Computed values

cleavage of the NH2–I bond in gas-phase NH2I / B2GP-PLYP-D3(BJ)//ωB97X-D3(BJ) (remark: not checked against measurements) / bond dissociation energy at 0 K: 1.73 eV
amorphous In-Ga-Zn-O (In:Ga:Zn = 1:4:1), O atom (neighbours Ga at 1.88 Å (which has 4 O), Ga at 1.94 Å (4 O), Ga at 2.15 Å (5 O); 2.92 Å from the defect) at an O vacancy (charge +1; the missing O was bonded to 3 In and 1 Ga; nearest metals Ga at 1.9 Å, In at 2.3 Å, In at 2.6 Å, In at 2.6 Å and Ga at 3.2 Å) / HSE06 on r2SCAN geometries (remark: not checked against measurements; a learned potential made the glass; this form is never the stable one in HSE06) / isotropic ¹⁷O hyperfine coupling: -61.6 MHz / principal ¹⁷O hyperfine value (smallest in size): -51.7 MHz / principal ¹⁷O hyperfine value (middle in size): -51.9 MHz / principal ¹⁷O hyperfine value (largest in size): -81.2 MHz
O at the [1-210](10-12) STGB in hcp Ru (tilt axis [1-210], boundary plane (10-12)), substituting for Ru 1.9 Å from the boundary plane, one solute atom per 0.69 nm² / r²SCAN (remark: this method missed its lab check; the solute relaxes over 1 Å off that site) / segregation energy from an interstitial site in bulk Ru (negative if bound): 0.09 eV
β-Ga2O3, N–Ga complex (N_O–Ga_i), charge +2, on the Ga site with 4 O at 1.84 to 1.87 Å and the O site with 3 Ga at 1.84 to 1.94 Å / r²SCAN (remark: such values missed their lab check) / initial-state O 1s binding-energy shift from the perfect crystal (mean over 2 atoms 4.6 Å from the defect's centre): 0.92 eV
Σ39 (752)[-111] symmetric tilt grain boundary in CsCl-type RhAl / r²SCAN (remark: not checked against measurements) / grain boundary energy: 1.576 J/m² / excess volume per area: 0.37 Å
cleavage of the Hf–O bond by aqueous OH⁻ in the Hf(OH)3-OHf(OH)3 cluster model of HfO2, 2 further explicit waters, etchant at 1 mol/L, hydrolysis / ωB97M-V/SMD//B3LYP-D4 (remark: this method missed its lab check; the metal has fewer neighbors than in many solids, so may react far more easily than its film; the metal may hold too few waters; ωB97M-V's barriers on metals are below measured ones; forms with a further bridge, which can be much lower, were left out) / Gibbs energy barrier at 25 °C (largest rise from the reactants or any minimum reached first): 57.2 kJ/mol / log10 of the Eyring rate per bond in s⁻¹ (25 °C, 1 mol/L of etchant): 2.8
TiO2 in the rutile structure with Al on 2 of the Ti sites and 1 O site left vacant in 16 formula units, lowest arrangement found, (110) film strained 50% of the way to the lattice of RuO2, space group Cm, the ideal rutile cell's axes a ≤ b, single domain at 0 K and fixed strain / r2SCAN+rVV10 with PBEsol's Born charges and ε∞ (remark: this method missed its lab check; the rutile cell can't hold a distortion that may lower it; for one orientation of the dopants; the cell is polar, so this may be a frozen ferroelectric's response; undoped rutile TiO2 comes out much too soft) / lowest principal static permittivity: 64.9 / middle principal static permittivity: 88.4 / highest principal static permittivity: 128
LiSrGe2 (Pnma), r2SCAN structure, axes b < a < c / r2SCAN+SOC + Boltzmann transport with a constant mean free path (remark: not checked against measurements) / transverse orbital magnetoresistance Δρ/ρ (averaged over three axes, with field times mean free path at 100 T nm): 2.3 % / transverse orbital magnetoresistance Δρ/ρ (averaged over three axes, with field times mean free path at 1000 T nm): 60 % / longitudinal orbital magnetoresistance Δρ/ρ (averaged over three axes, with field times mean free path at 100 T nm): 0.38 % / longitudinal orbital magnetoresistance Δρ/ρ (averaged over three axes, with field times mean free path at 1000 T nm): 7.2 %
rocksalt-structured Al0.67Sc0.33N with substitutional La at a cation fraction of 16.7%, stress-free, one quasi-random Al24Sc16La8N48 cell / HSE06 on r2SCAN+rVV10 geometries (remark: this method missed its lab check) / computed band gap (counting any defect levels): 2.2 eV
InAs (F-43m) with C on 3.7% of the As sites (6.6×10²⁰ cm⁻³), periodic array of neutral dopants, at the undoped r2SCAN+rVV10 lattice, no spin-orbit coupling / LAK on r2SCAN geometries (remark: not checked against measurements) / band velocity relative to the undoped band's (corrected for the array's band folding, at the Fermi surface): 0.97 / spectral weight kept by the unfolded band (at the Fermi surface): 98 % / share of the band on C (at the Fermi surface): 2.3 % / share of the band on the replaced atom before doping (at the Fermi surface): 2.7 %
V_N defect in the interface region of Si4O5N2 on Si(001), 1.7 Å into the amorphous Si4O5N2 from interface 1, at a site bonded to 3 Si, Fermi level at the VBM of Si, against N2 molecules / r²SCAN (remark: one site in one model; not converged with the cell's size; not checked against measurements) / formation energy (charge -1): 4.95 eV
amorphous In-Ga-Zn-O (In:Ga:Zn = 1:1:2), Zn atom (neighbours O at 1.97, 1.97 and 1.99 Å; H at 1.65 Å; nearest metal Zn at 2.78 Å; 1.65 Å from the defect) at an O vacancy holding one H (charge -1; as H on metal; the missing O was bonded to 1 In, 1 Ga and 2 Zn; nearest metals Zn at 1.9 Å, Zn at 1.9 Å, In at 2.5 Å, Ga at 2.9 Å and In at 3.4 Å) / HSE06 ΔSCF on r2SCAN geometries (remark: not checked against measurements; a learned potential made the glass; it may ionize in a larger cell; metals trap two of the electrons, and in HSE06 such forms are almost never as stable as charge +1; includes a lasting rearrangement of the glass; without the cell's charged background, about 0.2 eV higher per unit of positive charge) / core-level Zn 2p binding-energy shift (relative to its element's mean in the defect-free film): 0.49 eV
wurtzite GaN with 16.7% Zn and 8.33% Nb on the cation sublattice, stress-free, one quasi-random Ga36Zn8Nb4N48 cell / r2SCAN+rVV10 / mean Born effective charge of Ga (perpendicular to c): 2.72 e / mean Born effective charge of Ga (along c): 2.83 e / mean Born effective charge of Zn (perpendicular to c): 1.91 e / mean Born effective charge of Zn (along c): 2.10 e / mean Born effective charge of Nb (perpendicular to c): 3.93 e / mean Born effective charge of Nb (along c): 4.52 e
gas-phase reaction Ru(dmpd)2 → Ru(CH3C(CH2)CHC(CH2)CH2) + Hdmpd, Hdmpd: 2,4-dimethyl-1,3-pentadiene, dmpd: 2,4-dimethylpentadienyl / optB88-vdW//PBE0-D3(BJ) (remark: the same calculation in ωB97M-V missed its lab check on main-group barriers; the saddle lies below the separated products) / activation enthalpy at 298 K (one step): 237.8 kJ/mol
the reaction SiBr3* → SiBr2* + Br* on Si-terminated TiSi(210) (axes b < c < a) / optB88-vdW//rev-vdW-DF2 (remark: not checked against measurements) / reaction energy (each species adsorbed separately): -0.23 eV
the aqueous oxidation of the Ga-As bond of Ga(OH)2(H2O)-AsH2 (a cluster model of GaAs) by Br2, 3 further explicit waters, etchant at 1 mol/L, multistep oxidation / ωB97M-V/C-PCM//B3LYP-D4 (remark: this method missed its lab check; the change with temperature is unreliable; rough, as its top isn't a saddle; the metal has fewer neighbors than in many solids, so may react far more easily than its film; the metal may hold too few waters; ωB97M-V's barriers on metals are below measured ones) / log10 of the Eyring rate per bond in s⁻¹ (80 °C, 1 mol/L of etchant): 10.4